Computed values

crystal; space group; method; remark; transverse elastic wave velocity in the polycrystal [km s⁻¹]; Debye temperature Θ_D from the average sound velocity [K]
AuCaSrP; Cm, monoclinic; PBEsol; doubtful: it relaxed to a cell whose proportions differ from the given one's by over 8%; 1.569; 172.4
AlScRb2F4Cl4; I4/mmm, tetragonal; r²SCAN; -; 3.141; 376.1
ordered Ta1.5Nb2.5Si3; Amm2, orthorhombic; SevenNet-l3i5 (machine-learned potential); -; 2.037; 271.8
Au8TaSc; P4/m, tetragonal; r²SCAN; -; 1.584; 205.1
ordered LaZn3Si0.5Ge0.5; Amm2, orthorhombic; HSE06; -; 3.018; 368.9
ordered BiAl0.25Ga0.75O3; P2, monoclinic; SevenNet-0 (machine-learned potential); -; 2.261; 309.3
ordered Pd2PtAl0.5In0.5; I4/mmm, tetragonal; HSE06; -; 2.102; 283.9
Zr3TiPd12; P-3m1; SevenNet-l3i5 (machine-learned potential); -; 2.192; 290.8
Al2PtCo; P21, monoclinic; PET-OMat-S (machine-learned potential); -; 2.747; 383.7
Ru3Co2Ni; P3m1; r²SCAN; -; 3.556; 510.2
Zn2Mg3CdTe6; Cm, monoclinic; SevenNet-l3i5+D3(BJ) (machine-learned potential); -; 1.642; 173.8
ordered Zr1.75Ti0.25Si; Amm2, orthorhombic; PET-OMat-S (machine-learned potential); -; 3.811; 470.2
Cr16Mo3VNb4; P-43m, cubic; PET-OMat-S (machine-learned potential); -; 2.506; 354.5
Pt3NiPd2Si4; Amm2, orthorhombic; PET-OMat-S (machine-learned potential); -; 1.767; 246.3
Ag2In2Te3S; C2; PET-MAD-S 1.6 (machine-learned potential); -; 1.507; 160.2
Cs2SeTeS; Cc, monoclinic; MACE-MPA-0 (machine-learned potential); -; 1.127; 106.3